Computed values

r2SCAN run on Zr₃Pd₄Ga₄ [Immm, no. 71] finished: imaginary dielectric function ε2 (interband only) at 3 eV = 12, imaginary dielectric function ε2 (interband only) at 5 eV = 11
r2SCAN run on Ni3Si [I4/mmm] finished: imaginary dielectric function ε2 (interband only) at 0.5 eV = 55, imaginary dielectric function ε2 (interband only) at 0.75 eV = 52, imaginary dielectric function ε2 (interband only) at 1 eV = 50, imaginary dielectric function ε2 (interband only) at 1.25 eV = 42, imaginary dielectric function ε2 (interband only) at 1.5 eV = 36, imaginary dielectric function ε2 (interband only) at 2 eV = 23
r2SCAN run on NiRhCuSb [F4̄3m, no. 216] finished: imaginary dielectric function ε2 (interband only) at 0.5 eV = 19, imaginary dielectric function ε2 (interband only) at 0.75 eV = 7.0, imaginary dielectric function ε2 (interband only) at 1 eV = 8.7, imaginary dielectric function ε2 (interband only) at 1.25 eV = 14, imaginary dielectric function ε2 (interband only) at 1.5 eV = 14, imaginary dielectric function ε2 (interband only) at 2 eV = 7.5
r2SCAN run on La₄NiRh [P2₁/m, no. 11] finished: imaginary dielectric function ε2 (interband only) at 3 eV = 12, imaginary dielectric function ε2 (interband only) at 5 eV = 6.1
r2SCAN run on HfPt [Pnma, no. 62] finished: imaginary dielectric function ε2 (interband only) at 0.5 eV = 51, imaginary dielectric function ε2 (interband only) at 0.75 eV = 36, imaginary dielectric function ε2 (interband only) at 1 eV = 23, imaginary dielectric function ε2 (interband only) at 1.25 eV = 19, imaginary dielectric function ε2 (interband only) at 1.5 eV = 18, imaginary dielectric function ε2 (interband only) at 2 eV = 17
r2SCAN run on Hf2NiSi2 [P4/mbm] finished: imaginary dielectric function ε2 (interband only) at 3 eV = 15, imaginary dielectric function ε2 (interband only) at 5 eV = 9.9
r²SCAN+U run on PbMnO₃ [Pm3̄m, no. 221] finished: imaginary dielectric function ε2 (interband only) at 3 eV = 1.5, imaginary dielectric function ε2 (interband only) at 5 eV = 6.0
r2SCAN run on Ca₆MgIn₅ [Cmmm, no. 65] finished: imaginary dielectric function ε2 (interband only) at 0.5 eV = 39, imaginary dielectric function ε2 (interband only) at 0.75 eV = 15, imaginary dielectric function ε2 (interband only) at 1 eV = 11, imaginary dielectric function ε2 (interband only) at 1.25 eV = 13, imaginary dielectric function ε2 (interband only) at 1.5 eV = 15, imaginary dielectric function ε2 (interband only) at 2 eV = 13
r2SCAN run on YV₂Ir₂ [I4/mmm, no. 139] finished: imaginary dielectric function ε2 (interband only) at 3 eV = 13, imaginary dielectric function ε2 (interband only) at 5 eV = 15
r2SCAN run on Y8GaP3Se4 [R-3m] finished: imaginary dielectric function ε2 (interband only) at 0.5 eV = 12, imaginary dielectric function ε2 (interband only) at 0.75 eV = 13, imaginary dielectric function ε2 (interband only) at 1 eV = 13, imaginary dielectric function ε2 (interband only) at 1.25 eV = 9.8, imaginary dielectric function ε2 (interband only) at 1.5 eV = 7.5, imaginary dielectric function ε2 (interband only) at 2 eV = 4.6
r2SCAN run on Y₂Rh₅GeB₂ [P4/mbm, no. 127] finished: imaginary dielectric function ε2 (interband only) at 3 eV = 14, imaginary dielectric function ε2 (interband only) at 5 eV = 11
r2SCAN run on CaAsN [P21/m] finished: imaginary dielectric function ε2 (interband only) at 3 eV = 4.3, imaginary dielectric function ε2 (interband only) at 5 eV = 6.8
r2SCAN run on ZrRhZnAl [F4̄3m, no. 216] finished: imaginary dielectric function ε2 (interband only) at 3 eV = 16, imaginary dielectric function ε2 (interband only) at 5 eV = 13
r2SCAN run on Pd₁₅GaBi₄ [P4/mmm, no. 123] finished: imaginary dielectric function ε2 (interband only) at 0.5 eV = 36, imaginary dielectric function ε2 (interband only) at 0.75 eV = 26, imaginary dielectric function ε2 (interband only) at 1 eV = 35, imaginary dielectric function ε2 (interband only) at 1.25 eV = 33, imaginary dielectric function ε2 (interband only) at 1.5 eV = 37, imaginary dielectric function ε2 (interband only) at 2 eV = 36
r²SCAN+rVV10 run on La6Pt2AsSe3 [C2/m] finished: imaginary dielectric function ε2 (interband only) at 3 eV = 4.8, imaginary dielectric function ε2 (interband only) at 5 eV = 7.8
r2SCAN run on ThCoBN [P4/nmm, no. 129] finished: imaginary dielectric function ε2 (interband only) at 3 eV = 13, imaginary dielectric function ε2 (interband only) at 5 eV = 5.4
r2SCAN run on Mg₄Ag₂Ga₃ [C2/m, no. 12] finished: imaginary dielectric function ε2 (interband only) at 0.5 eV = 146, imaginary dielectric function ε2 (interband only) at 0.75 eV = 84, imaginary dielectric function ε2 (interband only) at 1 eV = 56, imaginary dielectric function ε2 (interband only) at 1.25 eV = 41, imaginary dielectric function ε2 (interband only) at 1.5 eV = 33, imaginary dielectric function ε2 (interband only) at 2 eV = 29
r2SCAN run on Zr₃NiIr₂Zn₂In [Amm2, no. 38] finished: imaginary dielectric function ε2 (interband only) at 3 eV = 14, imaginary dielectric function ε2 (interband only) at 5 eV = 10
r2SCAN run on Zr₄AuInC₂ [P6̄m2, no. 187] finished: imaginary dielectric function ε2 (interband only) at 3 eV = 14, imaginary dielectric function ε2 (interband only) at 5 eV = 9.5
r2SCAN run on ordered NbW₀.₈Mo₀.₂ [P4/mmm, no. 123] finished: imaginary dielectric function ε2 (interband only) at 3 eV = 21, imaginary dielectric function ε2 (interband only) at 5 eV = 23
r2SCAN run on HfCu3Si2 [C2/m] finished: imaginary dielectric function ε2 (interband only) at 3 eV = 16, imaginary dielectric function ε2 (interband only) at 5 eV = 9.5
r2SCAN run on HfPd5Zn4 [P4/mmm] finished: imaginary dielectric function ε2 (interband only) at 3 eV = 7.9, imaginary dielectric function ε2 (interband only) at 5 eV = 7.5
r2SCAN run on Ba₂NiAu₆Ge [R3̄m, no. 166] finished: imaginary dielectric function ε2 (interband only) at 0.5 eV = 35, imaginary dielectric function ε2 (interband only) at 0.75 eV = 18, imaginary dielectric function ε2 (interband only) at 1 eV = 19, imaginary dielectric function ε2 (interband only) at 1.25 eV = 23, imaginary dielectric function ε2 (interband only) at 1.5 eV = 17, imaginary dielectric function ε2 (interband only) at 2 eV = 13
r2SCAN run on ScMnPd₂ [Fm3̄m, no. 225] finished: imaginary dielectric function ε2 (interband only) at 3 eV = 9.5, imaginary dielectric function ε2 (interband only) at 5 eV = 10
r2SCAN run on CaOs₄Si₂ [Cmmm, no. 65] finished: imaginary dielectric function ε2 (interband only) at 3 eV = 29, imaginary dielectric function ε2 (interband only) at 5 eV = 12
r2SCAN run on Ba₃Zn₂Ga₃ [C2/m, no. 12] finished: imaginary dielectric function ε2 (interband only) at 0.5 eV = 69, imaginary dielectric function ε2 (interband only) at 0.75 eV = 39, imaginary dielectric function ε2 (interband only) at 1 eV = 27, imaginary dielectric function ε2 (interband only) at 1.25 eV = 25, imaginary dielectric function ε2 (interband only) at 1.5 eV = 21, imaginary dielectric function ε2 (interband only) at 2 eV = 12
r2SCAN run on ScIr₄CuGa₂ [P4/mmm, no. 123] finished: imaginary dielectric function ε2 (interband only) at 0.5 eV = 29, imaginary dielectric function ε2 (interband only) at 0.75 eV = 20, imaginary dielectric function ε2 (interband only) at 1 eV = 19, imaginary dielectric function ε2 (interband only) at 1.25 eV = 15, imaginary dielectric function ε2 (interband only) at 1.5 eV = 16, imaginary dielectric function ε2 (interband only) at 2 eV = 19
r2SCAN run on BaIn₄Ge₂ [P4₂/mnm, no. 136] finished: imaginary dielectric function ε2 (interband only) at 0.5 eV = 128, imaginary dielectric function ε2 (interband only) at 0.75 eV = 81, imaginary dielectric function ε2 (interband only) at 1 eV = 58, imaginary dielectric function ε2 (interband only) at 1.25 eV = 50, imaginary dielectric function ε2 (interband only) at 1.5 eV = 48, imaginary dielectric function ε2 (interband only) at 2 eV = 26
r2SCAN run on VCoGa₂ [P4/mmm, no. 123] finished: imaginary dielectric function ε2 (interband only) at 3 eV = 11, imaginary dielectric function ε2 (interband only) at 5 eV = 11
r2SCAN run on BaPdGe₂ [Cmcm, no. 63] finished: imaginary dielectric function ε2 (interband only) at 3 eV = 9.5, imaginary dielectric function ε2 (interband only) at 5 eV = 6.7
r2SCAN run on Nb4VMo [P-3m1] finished: imaginary dielectric function ε2 (interband only) at 0.5 eV = 125, imaginary dielectric function ε2 (interband only) at 0.75 eV = 50, imaginary dielectric function ε2 (interband only) at 1 eV = 30, imaginary dielectric function ε2 (interband only) at 1.25 eV = 25, imaginary dielectric function ε2 (interband only) at 1.5 eV = 23, imaginary dielectric function ε2 (interband only) at 2 eV = 25
r2SCAN run on PuGa₂ [P6/mmm, no. 191] finished: imaginary dielectric function ε2 (interband only) at 0.5 eV = 33, imaginary dielectric function ε2 (interband only) at 0.75 eV = 22, imaginary dielectric function ε2 (interband only) at 1 eV = 17, imaginary dielectric function ε2 (interband only) at 1.25 eV = 20, imaginary dielectric function ε2 (interband only) at 1.5 eV = 24, imaginary dielectric function ε2 (interband only) at 2 eV = 20